Calculated properties

At the PBE level, Sc2YN3 (space group P-3m1, no. 164) (remark: without LO-TO splitting) shows a maximum zone-center phonon frequency (no LO-TO splitting) of 603 cm^-1.